Simulation summary

We ran r²SCAN+rVV10 shifted to the HSE06 gap on rhombohedral K4Y3US8 in R-3m, no. 166 and found that its computed onset above band gap is 0.02 eV, its onset of direct absorption at 10 per μm is 4.27 eV, its direct absorption at 589 nm is 4.0 per μm and its efficiency of an ideal solar cell 0.5 μm thick by direct absorption is 29.9 %.
We ran r2SCAN on ScInF6 in R-3 and found that its gap slope with pressure is 49.3 meV/GPa, its computed gap slope with log volume is -0.43 eV, its computed least direct gap slope with log volume is -0.43 eV and its hydrostatic bulk modulus is 8.6 GPa.